ZrFeCoP2 (I-4m2) by r2SCAN → highest magnon speed 26 km/s
La3Ir2Si4 (C2/m) by r2SCAN → Vzz at the Ir nucleus 13.0 ×10²¹ V/m², EFG asymmetry (Ir) 0.64, abs(CQ) for Ir 257 MHz, maximum iridium nuclear quadrupole resonance (NQR) frequency 137 MHz
Mg3IrBi (Pmma) by r2SCAN → Vzz at the Ir nucleus -25.8 ×10²¹ V/m², EFG asymmetry (Ir) 0.40, abs(CQ) for Ir 510 MHz, maximum iridium nuclear quadrupole resonance (NQR) frequency 262 MHz
Zr2IrIn (P4/mmm) by r2SCAN → abs(CQ) for Zr 2.16 MHz, maximum zirconium nuclear quadrupole resonance (NQR) frequency 0.647 MHz, Vzz at the Ir nucleus -14.4 ×10²¹ V/m², EFG asymmetry (Ir) 0.00
Ca13Ir2 (P-1) by r2SCAN → Vzz at the Ir nucleus 1.68 ×10²¹ V/m², EFG asymmetry (Ir) 0.80, abs(CQ) for Ir 33.2 MHz, maximum iridium nuclear quadrupole resonance (NQR) frequency 18.3 MHz
La2IrPd3Si4 (P-4m2) by r2SCAN → Vzz at the Ir nucleus -12.0 ×10²¹ V/m², EFG asymmetry (Ir) 0.00
K2FeIrO6 (Fm-3m), 193Ir Mössbauer spectrum by r2SCAN → Ir Mössbauer ΔEQ -0.42 mm/s, Vzz at the Ir nucleus -2.74 ×10²¹ V/m², EFG asymmetry (Ir) 0.00
Fe2IrSi (Immm), 193Ir Mössbauer effect by r2SCAN → Ir Mössbauer ΔEQ -1.86 mm/s, Vzz at the Ir nucleus -11.0 ×10²¹ V/m², EFG asymmetry (Ir) 0.79
AgGeSbO5 (C2/c), O vacancy, site 4e at 0 0.08 0.25 by DD-RSH-CAM → (0/-1) acceptor level below the conduction band 0.34 eV, (-1/-2) double acceptor level below the conduction band 0.14 eV
krieselite (Al2GeO4F2), Ge-on-Al antisite, growth conditions most conducive to defect formation by r2SCAN with HSE06 band edges → midgap formation energy 0.31 eV
HfMn2Pd9 (P4/mmm) by r2SCAN + SOC → orbital contribution to the Mn magnetic moment with spins oriented along the c axis 0.014 μB, orbital contribution to the Mn magnetic moment with spins oriented along the a axis 0.014 μB
CuPtF6 (P-1), neutral Pt monovacancy, Pt-rich by r2SCAN → defect formation energy (no ionic relaxation) 9.66 eV
Ba2MgGa3 (Imm2) by r2SCAN → Vzz at the Mg nucleus 2.69 ×10²¹ V/m², EFG asymmetry (Mg) 0.05, abs(CQ) for Mg 13.0 MHz, maximum magnesium nuclear quadrupole resonance (NQR) frequency 3.89 MHz
ZrPt2Cu (Pmmn) by r2SCAN → Vzz at the Pt nucleus -10.2 ×10²¹ V/m², EFG asymmetry (Pt) 0.35
Mn5VO8 (C2/m) by r2SCAN → MFA critical temperature Tc 173 K, paramagnetic Curie temperature θp -299 K
monolayer Sb2Te2Se stacked on monolayer bismuth triiodide by r2SCAN+rVV10 with HSE06 band edges → CBO (Sb2Te2Se − BiI3) 0.306 eV
Mg2RuIrP2 (Ibam), 193Ir Mössbauer spectrum by r2SCAN → Ir Mössbauer ΔEQ 0.79 mm/s, Vzz at the Ir nucleus 5.02 ×10²¹ V/m², EFG asymmetry (Ir) 0.36
YRhIrGa2 (I-4m2) by r2SCAN → abs(CQ) for Ir 218 MHz, maximum iridium nuclear quadrupole resonance (NQR) frequency 109 MHz
wadsleyite (Mg2SiO4), Tb incorporated on the Mg sublattice, 4e (0, 0.25, 0.03), under optimal growth conditions for forming this defect by r2SCAN with HSE06 band edges (remark: further charges may be stable) → midgap formation energy 1.09 eV
Na3LiNiRuO6 (C2) by r2SCAN → paramagnetic Curie temperature θp -25 K
MgZr4O9 (C2/m), p-type carriers by r2SCAN + SOC (remark: The holes are so heavy that they may hop rather than move in bands, which the calculation assumes) → peak thermoelectric power factor per relaxation time at 900 K 4.2 ×10¹⁰ W/(m K² s)
P63/mmc InGaO3(10-10) on P3121 BiPO4(0001) by r2SCAN+rVV10 with HSE06 band edges → CBO (InGaO3 − BiPO4) -2.24 eV
Y2ZnS4 (Pnma), p-type carriers by r2SCAN + SOC → peak thermoelectric power factor per relaxation time at 600 K 19 ×10¹⁰ W/(m K² s), peak thermoelectric power factor per relaxation time at 900 K 26 ×10¹⁰ W/(m K² s)
Mg8PtCu2 (C2/m) by r2SCAN → Vzz at the Pt nucleus -5.32 ×10²¹ V/m², EFG asymmetry (Pt) 0.03